formula & method & remark & φ$_{Bn}$ [eV] & φ$_{Bp}$ [eV] \\
\hline
LuB$_2$/3C-SiC (110) contact & r²SCAN with HSE06 band edges & this method failed its lab check & 0.83 & 1.39 \\